Simulation summary

ωB97X-D3(BJ) run on gas-phase protolysis Si(CH3)3(N(CH3)2) + CH3OH → Si(CH3)3(OCH3) + HN(CH3)2 finished: singlet TS entropy relative to isolated reactants (T = 298 K, p = 1 bar) = -177.8 J/(mol K), ZPE correction to the singlet barrier height measured from the isolated reactants = -0.8 kJ mol⁻¹
PBE0-D3(BJ) on r²SCAN+rVV10 geometries run on H-containing amorphous SiOCN (11 at.% H, simulated as Si40O40N18C10H14), one CO molecule, at one cell's bottleneck, in a ring of 9 Si, 2 C, 4 N and 3 O atoms, centred 1.94 Å from the nearest atom of the undisturbed glass, closest contact C to H 2.32 Å (remark: not checked against measurements; the glass is a bond-switching model; for the intact gas, which may also react with the glass) finished: energy barrier for permeation from the gas phase to the highest saddle point on the most favourable path through the glass = 0.94 eV, Ea for diffusion (highest transition state on the easiest route through the glass vs. the most stable site) = 1.34 eV
transition-state theory on HSE06-D3(BJ)//r²SCAN+rVV10 run on β-Si3N4(0001) with 6.0 NH2 and 6.0 NH per nm², etch step (*N)2(*NH)GeF + H2O(g) → (*N)2GeF(OH)···*NH2 (H2O adding across the Ge-N back bond (to *NH); Ge in place of the reacting Si atom), 1.50 nm² cell (remark: r2SCAN+rVV10 missed its lab check on barriers) finished: log10 of the rate of passage through the TS in s⁻¹ per free site from the gas-phase reactant at 1 Torr and 25 °C = -14.7, log10 of the rate of passage through the TS in s⁻¹ per free site from the gas-phase reactant at 1 Torr and 250 °C = -7.7, log10 of the rate of passage through the TS in s⁻¹ per free site from the gas-phase reactant at 1 Torr and 600 °C = -3.9, base-10 logarithm of the first-order rate constant in s⁻¹ for reaction of the adsorbed reactant at 25 °C = -11.7, base-10 logarithm of the first-order rate constant in s⁻¹ for reaction of the adsorbed reactant at 250 °C = -2.0, base-10 logarithm of the first-order rate constant in s⁻¹ for reaction of the adsorbed reactant at 600 °C = 3.2
RPBE//r²SCAN+rVV10 run on otherwise clean silicon (001)-(2×1) surface, reaction SiHCl2* → SiHCl* + Cl* (decomposition of an adsorbed fragment; the group's Cl moves to a surface Si atom that is three or more bonds from its site, and its Si atom bonds to a surface Si atom that is two bonds from its site) at the two atoms of one dimer (Si-SiHCl2 and Si-H), A = 2.36 nm² per surface cell (remark: not checked against measurements) finished: reaction energy to the product, at the best site found = -0.70 eV
r²SCAN+rVV10 run on freestanding ZnO thin film with (10-10) orientation and 3 cation layers derived from the wurtzite structure (P63mc), nothing adsorbed on either face (remark: not checked against measurements) finished: average bond length d_avg of surface O coordinated to 3 metal atoms = 1.88 Å, average Bader charge of 3-fold coordinated surface O = -1.22 e, average bond length d_avg of surface O coordinated to 4 metal atoms = 1.96 Å, average Bader charge of 4-fold coordinated surface O = -1.25 e
optB88-vdW//r²SCAN+rVV10 run on clean Ru(0001), reaction Ru(PhEt)(Et-chd) → Ru(PhEt)* + Et-chd* (Ru(PhEt)(Et-chd) = (1-ethyl-1,4-cyclohexadiene)(ethylbenzene)ruthenium) at a full inhibitor layer of butanethiol (bound by BuSH → C4H9S* + ½ H2; 5.7 per nm²), A = 1.57 nm² per cell (remark: not checked against measurements; a surface atom is drawn up, over an unknown barrier; from a constrained structure, not a true saddle; its electronic state is in doubt) finished: transition-state level, with the zero of energy at the separated reactants = 6.67 eV, activation barrier from the adsorbed state = 7.42 eV, inhibitor-induced shift in transition-state energy (inhibited minus uninhibited surface, each at its best site) = 8.49 eV
r²SCAN+rVV10 run on SiMe3Cl adsorbed on bare TiN(111), ending in Ti, 1.08 intact molecules per nm² (remark: the slab's magnetism is unchecked; the slab's magnetism is probably much exaggerated; at best metastable, as a reacted form is lower in r2SCAN+rVV10) finished: shortest Cl-Ti bond length between adsorbate and surface = 2.52 Å, largest Si-Cl bond length change upon adsorption = 0.153 Å, largest Si-C bond length change upon adsorption = -0.017 Å
ωB97X-D3(BJ) run on gaseous Re(OH)3, name: trihydroxorhenium finished: central atom–ligand distance d(Re–O) = 1.860 Å, angle subtended at Re by two O atoms = 120 degrees
rev-vdW-DF2 run on OH-terminated α-Al2O3(0001) with 15.3 bridging OH nm⁻², band of the O-H stretch of OH bonded to two Al (the lower in wavenumber of 2 such; one mode per cell) at the reacting site before the step O-H* + O-HfCl3* → (O)2HfCl2* + HCl (earlier: HfCl4 binds at O-H and loses Cl as HCl), in-plane cell area of 1.4 nm² (remark: such values missed their lab check in r2SCAN+rVV10) finished: band position (harmonic approximation) = 3651 cm⁻¹
r²SCAN+rVV10 run on La2O3 (amorphous), reaction La-O + HF → La-F + H-O of one molecule with one La-O bond, attack on the La of an LaO6 unit at one 2.36 Å bond chosen for a low saddle point, leaving O shared by 3 La at 106° and 106° to that bond (remark: a learned potential made the glass; other bonds change too; the molecule falls apart with no barrier; the attacked bond doesn't fully break) finished: reaction-energy zero-point correction ΔZPE (free gas and pristine glass as reference) = 0.08 eV
CCSD(T) with measured sublimation enthalpies and rev-vdW-DF2's formation energy of the solid run on reaction Ta((CH3)3CN)(N(CH3)2)3(g) + 9/2 [AlH(CH3)2]2(g) → Al3Ta(s) + 6 Al(CH3)3(g) + (CH3)3CNH2(g) + 3 CH3NCH2(g) + 5 H2(g) finished: reaction enthalpy at 298 K = 5.51 eV
PBE0-D3(BJ)//ωB97X-D3(BJ) run on abstraction GeH4(g) + Cl(g) → GeH3(g) + HCl(g) finished: ΔrH(298 K) = -78.2 kJ mol⁻¹